DFT results

formula  theory  remark  result
Au(111) contact to Mg4Ta2O9(0001), coincidence cell 2  r2SCAN+rVV10 with HSE06 band edges  this method failed a lab check: a barrier's change between two metals on one substrate  ΦBn 4.04 eV; ΦBp 1.84 eV
β-Al0.25Ga1.75O3/β-Al1.25In0.5Ga0.25O3 on β-Ga2O3(−201)  a dielectric-dependent hybrid+SOC  this method failed a lab check: barrier for holes  VBO (first layer − the second layer) -0.120 eV